| Formula | Case | Theory | Remark | Result |
|---|---|---|---|---|
| alpha-cristobalite SiO2 (101) surface carrying 4.9 × 10¹⁴ single silanols/cm² | band of the O-H stretch of weakly hydrogen-bonded OH bonded to Si (the higher in wavenumber of 2 such; one mode per cell) at the reacting site before the step Hf-O-H* + TiCl4 → Hf-O-TiCl3* + HCl (earlier: HfCl4 binds at O-H and loses Cl as HCl, then H2O replaces the grafted group's Cl with OH, releasing HCl (three times)), lateral cell size 1.6 nm² | rev-vdW-DF2 | not checked against measurements | IR intensity per cell with the field normal to the surface 2.8 km/mol |
| clean Mo(110) | band of the C-H stretch of CH3 bonded to three Mo (the higher in wavenumber of 2 such; one mode per cell) at the reacting site after the step Pt(MeCp)Me3 → Pt(MeCp)Me2* + Me*, lateral cell size 1.1 nm² | r2SCAN+rVV10 | not checked against measurements; other bonds also changed, which the equation doesn't show; the product may have lower forms | IR intensity per cell with the field normal to the surface 0.0 km/mol |
| otherwise hydrogen-terminated Si(110) surface | band of the rock of GeH3 bonded to Si (mixed with the motion of the slab's own bonds; 2 modes per cell) at the reacting site after the step Ge2H6(g) → GeH3* + GeH3* (at two bonded surface atoms (bare Si and bare Ge)), lateral cell size 1.3 nm² | PBEsol | not checked against measurements; the product may have lower forms; rough, from few k-points | in-plane IR intensity per cell (x + y) 2.7 km/mol |
| bare Ru(0001) | band of the rock of CH3 bonded to Al (2 modes per cell) at the reacting site before the step AlMe2* → AlMe* + Me* (earlier: AlMe3 monomer dissociates at its bond to Me), 1.0 nm² cell | r2SCAN+rVV10 | not checked against measurements; one Me had left the Al atom beforehand, which the equation doesn't show; other bonds also changed, which the equation doesn't show | IR intensity per cell with the field normal to the surface 0.0 km/mol |
| β-Si3N4(0001) with 6.0 NH2 and 6.0 NH per nm² | band of the N-H stretch of hydrogen-bonded NH bonded to two Si (one mode per cell) at the reacting site after the step N-H* + HfBr4 → N-HfBr3* + HBr, 1.5 nm² cell | rev-vdW-DF2 | not checked against measurements; the product may have lower forms | IR intensity per cell with the field normal to the surface 41 km/mol |
| clean hexagonal La2O3(0001) | band of the antisymmetric C-H stretch of CH3 bonded to N (the higher in wavenumber of 2 such; one mode per cell) at the reacting site after the step SiMe3(NMe2) → SiMe3* + NMe2*, lateral cell size 1.2 nm² | r2SCAN+rVV10 | not checked against measurements; the product may have lower forms | IR intensity per cell with the field normal to the surface 9.8 km/mol |
| amorphous InGaZnO4 with 6.9 OH/nm² | band of the skeletal bend at N bonded to two C and Si (the highest in wavenumber of 3 such; one mode per cell) at the reacting site before the step O-SiH2(NEt2)* + H2O → O-SiH2(OH)* + HNEt2 (earlier: SiH2(NEt2)2 binds at O-H and loses NEt2 as HNEt2), lateral cell size 1.2 nm² | r2SCAN+rVV10 | not checked against measurements; one small patch, and a learned potential made the glass | IR intensity per cell with the field normal to the surface 0.2 km/mol |
| AlN(10-10), with one OH on each top Al and one H on each top N | band of the bend of NH bonded to three Al (the lower in wavenumber of 2 such; one mode per cell) at the reacting site before the step O-H* + HfCl4 → O-HfCl3* + HCl, 0.9 nm² cell | PBEsol | not checked against measurements | IR intensity per cell with the field normal to the surface 0.1 km/mol |
| bare Rh(111) | band of the symmetric C-H stretch of CH2 bonded to C and Rh (mixed with the antisymmetric C-H stretch of CH3 bonded to C; symmetric C-H stretch of CH3 bonded to C; one mode per cell) at the reacting site after the step ZnEt2 → ZnEt* + Et*, 1.0 nm² cell | r2SCAN+rVV10 | not checked against measurements; the product may have lower forms | IR intensity per cell with the field normal to the surface 5.1 km/mol |
| hydroxylated monoclinic HfO2(001), with 7.6 bridging OH per nm² | band of the bend of OH bonded to two Hf (the lower in wavenumber of 2 such; 3 modes per cell) at the reacting site before the step O-H* + O-MoO2Cl* → (O)2MoO2* + HCl (earlier: MoO2Cl2 binds at O-H and loses Cl as HCl), 1.1 nm² cell | PBEsol | not checked against measurements; rough, from few k-points | in-plane IR intensity per cell (x + y) 800 km/mol |
| H/Ge(100)-(2×1) at 1 ML coverage (one H on each dimerized Ge) | band of the symmetric C-H stretch of CH3 bonded to N (6 modes per cell) at the reacting site after the step Ge-H* + Hf(NMe2)4 → Ge-Hf(NMe2)3* + HNMe2, lateral cell size 1.3 nm² | r2SCAN+rVV10 | not checked against measurements; the product may have lower forms | IR intensity per cell with the field normal to the surface 79 km/mol |